First-principles data

r²SCAN run on In3O3N (space group R3m) finished: shear modulus = 49 GPa, Young's modulus (Y) = 132 GPa
r²SCAN run on YB2C2 (space group P4/mbm) finished: smallest eigenvalue of the plasma frequency tensor = 5.19 eV, ratio of the two largest principal plasma energies (smaller/larger) = 1, solar-weighted absorptance of a planar surface = 48 %, luminous transmittance in daylight (10 nm film) = 65 %, plasmonic figure of merit −ε′/ε″ at 633 nm = 0.03, reflectance at 633 nm = 43 %
the Bethe-Salpeter equation for an X-ray absorption spectrum (on r2SCAN's bands) run on (NO)(PF6) (space group P2_1) finished: BSE absorption cross-section at the first O K-edge peak = 10.22 Mb
r²SCAN run on DyAlB4 (space group Cmmm) finished: cell volume per atom = 10.1 Å³ per atom
HSE run on ordered Hg0.2Zn0.8Te (space group P2_1) finished: calculated minimum direct band gap = 1.80 eV, calculated fundamental gap including spin–orbit effects = 1.49 eV
r2SCAN+rVV10 run on LaAlN2 (space group I-42d) finished: shear modulus = 62 GPa, Young's modulus (Y) = 162 GPa
rev-vdW-DF2 run on Y3C12Se2 (space group P-3m1) finished: magnetization M = 0.00 Bohr magnetons per atom
r2SCAN+U, of the electrons alone, at long wavelengths run on V2O5 (space group Cc) finished: birefringence magnitude = 0.416, n = 2.263; vs experiment: V2O5 (Pmmn): refractive index = 2.42
r²SCAN run on In2SbN (space group Pna2_1) finished: E_form = -0.02 eV/atom
r²SCAN run on SrAg2Sn2 (space group I4/mmm), (112) surface finished: workfunction = 4.14 eV
r²SCAN run on Cu3GaAl2O6 (space group P-3m1), temperature: 300 finished: lattice thermal conductivity κ_L in the c direction at 300 K from the phonon BTE with the r2SCAN functional = 51.02 W/m·K
r²SCAN run on Li4Al2Ti5Nb4O25 (space group Cmc21) finished: optical permittivity ε_opt = 4.49, frequency of the lowest-lying optical mode = 74 cm⁻¹, ω_max(Γ) with LO–TO splitting = 906 cm⁻¹, highest principal index of refraction = 2.18, largest principal Born effective charge of Nb = 7.06 e